At the r²SCAN level, Co2LaB2 (I4/mmm, No. 139) shows a magnetic moment per atom of 0.00 μB per atom. According to PBEsol, the (110) surface of Sn6PdSr2 (Cmce, No. 64) (remark: perhaps lowered by a distortion) has a surface energy per unit area of 0.73 J/m^2. According to r2SCAN+rVV10, CuAg2RbTe2 (C2/m, No. 12) has a ΔH_f of -0.42 eV atom⁻¹. According to the study of adsorption in HSE06+D4 (starting from r2SCAN's structures), the (10-1) surface of ZrHf5N6 (C2/m, No. 12) has an adsorption energy of hydrogen from HSE06 with the D4 dispersion correction of -0.76 eV. At the r2SCAN+rVV10 level, chalcopyrite SnBeAs2 (I-42d, No. 122) shows a theoretical density of 5.24 g/cm^3, an energy relative to competing phases of -77 meV per atom and a cohesive energy of 3.62 eV atom⁻¹. At the DD-RSH-CAM with spin-orbit coupling level, Sc2MoO6 (P321) shows a calculated energy gap of 4.45 eV. At the r²SCAN level, chalcopyrite copper aluminium disulphide shows a high-frequency dielectric constant ε_∞ (r2SCAN) of 6.00. According to r²SCAN, Ni6ErGe4 (P-6m2, No. 187) has a theoretical density of 9.16 g/cm^3, an energy relative to competing phases of 7 meV per atom and an electronic density of states at the Fermi level N(E_F) of 0.57 per eV per atom.